Simulation summary

Calculations on a top Ga atom (originally bonded to 3 O) carrying 3 tfac (the surface has 3 H on its O atoms; tfac = trifluoroacetylacetonate) on bare β-Ga2O3(010) (1.37 nm² cell) with r2SCAN+rVV10 (remark: a state may be metastable; crowded by its periodic images; the surface is metastable, as it has a lower form) yield a Bader charge of the Ga atom of 2.07 e, a total Bader charge of the ligands of -2.11 e, an outward displacement of the Ga atom of 1.82 Å, a length of the Ga atom's shortest bond to the surface of 1.90 Å and a number of the Ga atom's remaining bonds to the surface of 2.